Simulation summary

We ran r2SCAN meta-GGA on ordered CdSe0.4S0.2Te0.4 (No. 44) and found that its direction-averaged hole mass m_h (harmonic mean) is 0.453 mₑ and its alloy formation enthalpy from the Imm2 parent compounds Cd5S3Te2 and Cd5Se3Te2 is 1.675 meV atom⁻¹. When Sc3BiSe6 (P21/m) is calculated with r2SCAN meta-GGA, the direction-averaged hole mass m_h (harmonic mean) is 0.642 mₑ. When Sn2OFBr (Cmme) is calculated with MS-B86bl, the direction-averaged hole mass m_h (harmonic mean) is 1.573 mₑ. When CoPSe (No. 14) is calculated with r2SCAN meta-GGA, the direction-averaged hole mass m_h (harmonic mean) is 0.354 mₑ. We ran rVV10 on an ultrathin sheet of SiP (No. 160) (2 layers thick) (remark: doubtful: two programs disagree under rVV10) and found that its direction-averaged hole mass m_h (harmonic mean) is 4.411 mₑ. When Ta2SbO7F (Cmmm) is calculated with SCAN+rVV10, the direction-averaged hole mass m_h (harmonic mean) is 2.151 mₑ. We ran r2SCAN meta-GGA on ZnCdO4 (P21/c) and found that its direction-averaged hole mass m_h (harmonic mean) is 1.167 mₑ. We ran rev-vdW-DF2 on an ultrathin sheet of AgSCO3F3 (No. 148) (2 layers thick) and found that its direction-averaged hole mass m_h (harmonic mean) is 1.692 mₑ. When MgAgP (No. 216) is calculated with TASK, the direction-averaged hole mass m_h (harmonic mean) is 0.240 mₑ. When ordered Hg0.2Zn0.8S0.2Te0.7Se0.1 (No. 5) is calculated with r2SCAN meta-GGA, the direction-averaged hole mass m_h (harmonic mean) is 0.226 mₑ, the optical transition energy (median) is 4.698 eV and the alloy formation enthalpy from the I-4m2 parent compounds HgZn4SSe4 and HgZn4STe4 is 8.381 meV atom⁻¹. We ran rVV10 on an ultrathin sheet of Th2S2SeH2 (No. 166) (3 layers thick) (remark: doubtful) and found that its direction-averaged hole mass m_h (harmonic mean) is 0.990 mₑ. We ran r2SCAN+D3(BJ) on an ultrathin sheet of NiO2 (No. 186) (1 ML) (remark: doubtful: two programs disagree under rVV10) and found that its direction-averaged hole mass m_h (harmonic mean) is 3.707 mₑ. We ran DFT (PBEsol) on Cs3RbPd2H8 (P-4) (remark: doubtful) and found that its direction-averaged hole mass m_h (harmonic mean) is 7.668 mₑ. We ran r2SCAN+rVV10 on ordered In0.8Al0.2As (No. 82) and found that its direction-averaged hole mass m_h (harmonic mean) is 0.102 mₑ. When an ultrathin sheet of ordered AuBr0.5I0.5 (No. 101) (2 layers thick) is calculated with optB88-vdW, the direction-averaged hole mass m_h (harmonic mean) is 0.492 mₑ. We ran DFT (PBEsol) on ordered K2.5Li0.5Sb (No. 166) (remark: doubtful) and found that its direction-averaged hole mass m_h (harmonic mean) is 1.157 mₑ.